Computed values

Task: estimate the DFT-PBEsol result for a (0 1 0)-oriented surface of InAgSe<sub>2</sub> (space group Pna2<sub>1</sub>, no. 33) (12.8 Å film).
Answer: surface energy 0.3 J/m²